Calculated properties

Formula; Symmetry; Functional; Remark; Result
Cd2 Ru1 Zr6; P-62m; HSE06 hybrid DFT; without LO-TO splitting; highest-frequency Γ mode without LO–TO splitting 202 1/cm
Ge1 Mg2 Ru4 Zr1; P4/mmm; HSE06 hybrid DFT; -; volume per atom 15 Å³ per atom
N2 Sc3 Sn2 Ti1; P3m1; PBEsol+DMFT; -; "maximum PM-phase persistent d-shell moment 0.154 Bohr magnetons; instantaneous d-shell moment (maximum over sites) 1.574 Bohr magnetons; quasiparticle mass enhancement 1.097"
Ga1 Mg4 Sn5; P4/mmm; r2SCAN meta-GGA; -; electronic density of states near the Fermi level (within about 0.2 eV) 0.405 states/eV per atom